Computed values

When neutral hydrogen at an interstitial site (Hᵢ) in monoclinic TaNb₂C₃ (space group P2/m, no. 10) (24-atom cell, from the pure elements) is calculated with DFT-PBE (remark: doubtful: it includes the strain energy of another functional's geometry), the E_f is 1.79 eV.

When a neutral Nb vacancy in Nb (space group Im-3m) (32-atom cell, from the pure elements) is calculated with MACE-MPA-0 (machine-learned potential), the E_f is 2.69 eV. Experimentally, Nb (bcc, Im-3m) has a vacancy formation energy of 2.6 eV (positron annihilation).

We ran PW91 on a neutral vacancy on the gallium sublattice (V(Ga)) (site 2 of 4) in triclinic Ga₄Al₂P₅Sb (space group P1, no. 1) (24-atom cell, from the pure elements) (remark: doubtful: it includes the strain energy of another functional's geometry) and found that its E_f is 3.38 eV.

We ran revPBE on a neutral vacancy on the tellurium sublattice (V(Te)) in rocksalt GaTe (space group Fm3̄m, no. 225) (32-atom cell, Ga-rich) (remark: doubtful: it includes the strain energy of another functional's geometry) and found that its E_f is 0.96 eV.

We ran MACE-MPA-0 (machine-learned potential) on a neutral vacancy on the selenium sublattice (V(Se)) in zincblende BeSe (space group F4̄3m, no. 216) (32-atom cell, Be-rich) and found that its E_f is 2.44 eV.

When a neutral vacancy on the oxygen sublattice (V(O)) (site 3 of 4) in monoclinic Na₃LiAl₄O₈ (space group C2, no. 5) (32-atom cell, from the pure elements) is calculated with PBE+D4 (remark: doubtful: it includes the strain energy of another functional's geometry), the E_f is 6.14 eV.

We ran DFT-PBE on a neutral vacancy on the indium sublattice (V(In)) (site 1 of 2) in triclinic InAl₂Sb₃ (space group P1, no. 1) (24-atom cell, from the pure elements) (remark: doubtful) and found that its E_f is 2.31 eV.

When a neutral vacancy on the zinc sublattice (V(Zn)) (site 5 of 5) in monoclinic Zn₅SSe₄ (space group Cm, no. 8) (30-atom cell, from the pure elements) is calculated with SevenNet-0 (machine-learned potential), the E_f is 2.55 eV.

When a neutral vacancy on the hafnium sublattice (V(Hf)) in trigonal Ti₂HfCN₂ (space group P3m1, no. 156) (24-atom cell, from the pure elements) is calculated with DFT-r2SCAN, the E_f is 4.92 eV.

When a neutral Au vacancy (next to 7 In and 1 Sb) in Au2In3Sb (space group R3m) (under +2% of biaxial strain in the (0001) plane (on the ordered crystal's own axes), 24-atom cell, from the pure elements) is calculated with PET-MAD-S 1.6 (machine-learned potential), the E_f is 0.80 eV.

When a neutral Ag-on-Cu antisite in Mo2Ag2Cu (space group I4mm) (25-atom cell, from the pure elements) is calculated with MACE-MPA-0 (machine-learned potential), the E_f is 0.52 eV.

We ran PET-OMAD-S (machine-learned potential) on a neutral vacancy on the tungsten sublattice (V(W)) (site 2 of 3) in tetragonal W₃MoO₁₂ (space group P4mm, no. 99) (32-atom cell, from the pure elements) and found that its E_f is 19.20 eV.